DFT results

When a silver substitutional on zinc paired with a sodium substitutional on zinc in wurtzite zinc monoxide (P63mc) (charge 0, spin 1, about Cs symmetry, nucleus: Zn with 4 O at 1.95 to 2.02 Å, 3.25 Å from the atom with the most spin, mean of 2 alike) is calculated with r2SCAN on HSE06 geometries (remark: the isotropic part lacks core polarization), the isotropic hyperfine coupling constant of ⁶⁷Zn is -4.73 MHz and the Zn-67 anisotropic HFCC A_dip (A∥ = A_iso + 2A_dip) is 0.57 MHz.